First-principles data

rhombohedral VMn3O8 [R-3m], +2.25% strain applied along the [11-20] axis
functional: LDA
net magnetic moment: 0.8 μB per atom

orthorhombic PtNi3 [Pmmm]
functional: LDA
net magnetic moment: 0.5 μB per atom
experimental value: Ni0.75Pt0.25 (alloy): saturation moment per atom 0.44 μB

AlCo [R-3m]
functional: PBE
net magnetic moment: 0.3 μB per atom

trigonal Fe2PdNi [P3m1], 5 GPa
functional: PBEsol
remark: doubtful: a reported test of magnetic order or of stability may not show what is said of it
net magnetic moment: 1.5 μB per atom

cubic Mn8Co13Ga2C6 [Fm-3m]
functional: PBE
net magnetic moment: 1.0 μB per atom

fcc Fe [Fm-3m]
functional: PBE
remark: not the ground state
net magnetic moment: 1.1 μB per atom
experimental value: Fe (fcc, Fm-3m): saturation moment per atom 2.5 μB (film, metastable fcc, epitaxial, high-spin, lattice constant 3.65 A)

RuNbO4 [Cmmm], -0.8% uniaxial strain along [100]
functional: HSEsol
net magnetic moment: 0.2 μB per atom

monoclinic RuCoSn2 [P21], (010) plane strained biaxially by -1%
functional: PBE
net magnetic moment: 0.3 μB per atom

tetragonal EuZrO2Cl2 [P4mm]
functional: r2SCAN
net magnetic moment: 1.2 μB per atom

cubic Sn2MnO4 [Fd-3m]
functional: PBE+U
net magnetic moment: 0.7 μB per atom

hexagonal RuMoP [P-62m], lattice fixed to that of ZrMoP
functional: PBEsol
net magnetic moment: 0.1 μB per atom

KMnF3 [P4/mmm]
functional: r2SCAN
net magnetic moment: 0.0 μB per atom

tetragonal AgNiFeF6 [P42nm]
functional: PBE+U
net magnetic moment: 0.3 μB per atom

hexagonal Laves phase NbFe2, (0001) plane strained biaxially by -4.5%
functional: LDA
remark: doubtful
net magnetic moment: 0.2 μB per atom

tetragonal LiFeTaO4 [P4122]
functional: PBE+U
net magnetic moment: 0.0 μB per atom

trigonal VAsCl [P3m1], (0001) plane strained biaxially by +2%
functional: PBE+D3(BJ)
net magnetic moment: 0.1 μB per atom